Computed values

With r²SCAN, we obtain for Be at the coincidence interface of Cu(111) with Ru(0001) (most stable site, one solute atom per 0.72 nm², matched at 13:12 surface cells, rotated by 16.1°, Ru strained by -2.7% and -2.7%) (remark: an idealized interface, with no sites tried inside the Ru) a shortest Be-Cu distance from the solute of 2.33 Å, a shortest Be-Ru distance from the solute of 2.43 Å, a Bader charge of the Be solute of 1.38 e and a Voronoi volume of the Be solute of 11.6 Å³.